compound & space group & case & method & remark & ΔE$_f$ [eV/atom] \\
\hline
MgCuP & P4/nmm & - & RPA@r2SCAN & - & -0.52 \\
Sn2W2S3Se5 & P3m1 & - & r2SCAN+rVV10 & - & -0.37 \\
monoclinic In$_2$BiO$_5$ & C2/c & - & SCAN+rVV10 & doubtful: it includes the strain energy of another functional's geometry & -1.49 \\
tetragonal Mo$_4$ZrN$_4$ & I4/m & - & PBEsol & - & -0.63 \\
tetragonal SrPbW$_2$Se$_8$ & I$\bar{4}$ & - & PBEsol & - & -0.43 \\
Mn16GaGe & C2/m & - & r2SCAN & - & 0.42 \\
tetragonal Ba$_3$GeTe$_4$ & P4/mmm & - & PBEsol & - & -1.23 \\
monoclinic LaAuTe$_2$ & Pc & - & optPBE-vdW & - & -0.93 \\
NpSeO$_5$ & - & isolated sheet & MACE-MPA-0+D3(BJ) (machine-learned potential) & - & -1.93 \\
cubic TaRu$_4$Au & F$\bar{4}$3m & - & RPA@PBEsol & doubtful: it includes the strain energy of another functional's geometry & 0.24 \\
Cd3ZnS3Se & P4/mmm & - & LDA & - & -0.58 \\
tetragonal BiGaO$_3$ & P4mm & - & RPA@r2SCAN & - & -1.71 \\
PdCuPTe2 & Cmc21 & - & HSE06 & doubtful: it includes the strain energy of another functional's geometry & -0.21 \\
cubic Hf$_2$Co$_6$C & Fm$\bar{3}$m & - & LDA & doubtful: it includes the strain energy of another functional's geometry & -0.47 \\
monoclinic Hf$_2$PdNiSi$_4$ & Pm & - & r2SCAN & - & -0.40 \\
AgCu2Sn4 & C2/m & - & PET-OMAD-S (machine-learned potential) & - & -0.01 \\